Crystal  Space group  Case  Method  Remark  Result  measured
SnCr₆P  Pm-3  -  PBEsol  -  Poisson's ratio (Hill average) 0.268; longitudinal speed of sound in a polycrystal 6.401 km/s; transverse speed of sound in a polycrystal 3.606 km/s; elastic Debye temperature 519.6 K  -
MgTiNi4  F-43m  on the lattice of MgZrNi4  r²SCAN  -  Poisson's ratio (Hill average) 0.283; longitudinal speed of sound in a polycrystal 5.819 km/s; transverse speed of sound in a polycrystal 3.201 km/s; elastic Debye temperature 450.4 K  -
NbAlCa₂O₆  Fm-3m  -  r²SCAN  -  Poisson's ratio (Hill average) 0.249; longitudinal speed of sound in a polycrystal 8.905 km/s; transverse speed of sound in a polycrystal 5.146 km/s; elastic Debye temperature 758.5 K  -
PdRb₂H₆  Fm-3m  -  r²SCAN  -  Poisson's ratio (Hill average) 0.289; longitudinal speed of sound in a polycrystal 2.884 km/s; transverse speed of sound in a polycrystal 1.570 km/s; elastic Debye temperature 201.9 K  -
Cs2PdH6  Fm-3m  -  WC  -  Poisson's ratio (Hill average) 0.308; longitudinal speed of sound in a polycrystal 2.428 km/s; transverse speed of sound in a polycrystal 1.278 km/s; elastic Debye temperature 158.2 K  -
FeTa₃  Pm-3n  -  HISS  -  Poisson's ratio (Hill average) 0.401; longitudinal speed of sound in a polycrystal 4.492 km/s; transverse speed of sound in a polycrystal 1.825 km/s; elastic Debye temperature 245.1 K  -
IrMnHfGe  F-43m  -  HSE06  -  Poisson's ratio (Hill average) 0.288; longitudinal speed of sound in a polycrystal 5.088 km/s; transverse speed of sound in a polycrystal 2.775 km/s; elastic Debye temperature 376.7 K  -
NaCl-type ZnS  -  -  HSE06  -  Poisson's ratio (Hill average) 0.267; longitudinal speed of sound in a polycrystal 5.790 km/s; transverse speed of sound in a polycrystal 3.264 km/s; elastic Debye temperature 425.8 K  ZnS (phase not stated): Poisson's ratio = 0.29 (FLIR grade), Debye temperature = 336 K; ZnS (sphalerite, F-43m): longitudinal speed of sound = 5.36 km/s, transverse speed of sound = 2.56 km/s
Cu₃Pt₂Co  Pmmm  -  LDA  -  Poisson's ratio (Hill average) 0.339; longitudinal speed of sound in a polycrystal 4.890 km/s; transverse speed of sound in a polycrystal 2.414 km/s; elastic Debye temperature 350.6 K  -
TlRh₇  Fm-3m  -  PBEsol  -  Poisson's ratio (Hill average) 0.285; longitudinal speed of sound in a polycrystal 5.643 km/s; transverse speed of sound in a polycrystal 3.094 km/s; elastic Debye temperature 422.6 K  -
vacancy-ordered double perovskite Cs₂TeBr₆  -  -  HSE06  -  Poisson's ratio (Hill average) 0.247; longitudinal speed of sound in a polycrystal 1.831 km/s; transverse speed of sound in a polycrystal 1.062 km/s; elastic Debye temperature 103.2 K  -
IrFe₂Mn₃Si₆  C2/m  -  PBEsol  doubtful  Poisson's ratio (Hill average) 0.318; longitudinal speed of sound in a polycrystal 6.955 km/s  -